Formula; Space group; Case; Theory; Remark; Result
CsKCAs2; C2/m; 2 + 2 superlattice; DFT-LDA; -; directional harmonic mean hole mass ⟨1/mh*⟩⁻¹ 1.049 m₀
CaSn₂S₃; P-3m1, #164; -; HSE; -; heat of formation -0.98 eV per atom
NiHgGa; P42/mmc; -; WC; doubtful: the average over energy may be far from the value at the Fermi level itself, and can even change the other way; electronic DOS in a window of about ±0.4 eV centered on the Fermi energy 0.453 states/eV per atom
NbW₂Al; P4/mmm, #123; -; r²SCAN+SOC; -; electronic DOS in a window of about ±0.4 eV centered on the Fermi energy 0.642 states/eV per atom